{"formula": "ZrTiN", "sg": "Pmn21", "case": "(100) surface, 7.9 Å film", "xc": "DFT-PBE", "surface formation energy [J/m2]": 2.23}
{"formula": "MgGeAs2", "sg": "I-42d", "case": "(110) face, film 10.6 angstroms in thickness", "xc": "DFT-PBEsol", "surface formation energy [J/m2]": 0.66}